Simulation summary

V<sub>6</sub>As<sub>5</sub>P in P-62m was studied in PBE, where its density of states within about 0.4 eV of the Fermi energy equals 0.703 states/eV per atom.
Within revPBE, tin (Sn) in Pmmn is found to have a density of states within about 0.4 eV of the Fermi energy of 0.548 states/eV per atom.